Crystal & System & Theory & Remark & lg(r_net / s⁻¹) per site, competing pathways excluded, T = 150 °C & lg(r_net / s⁻¹) per site, competing pathways excluded, T = 250 °C & lg(r_net / s⁻¹) per site, competing pathways excluded, T = 350 °C & lg(r_net / s⁻¹) per site, competing pathways excluded, T = 450 °C \\
\hline
methylated amorphous SiO2 (a model of SiOCH), with 2.8 Si-CH3 and 1.4 OH per nm², carrying the product of O-H* + Ru(C6H6)(chd) → O-Ru(C6H6)(chd·H)* & reaction Ru(C6H6)(chd·H)* + H2 → RuH(C6H6)* + chd·H2, 1.45 nm² slab cell, gas phase at 10 Pa & transition-state theory on ωB97M-V//r2SCAN+rVV10 & not checked against measurements; a lower path may exist; an unconfirmed saddle; one patch of a glass that a learned potential made; the saddle may be that of another motion; the slab may have a lower form; with estimated vibrations & -14.9 & -11.2 & -8.7 & -6.9 \\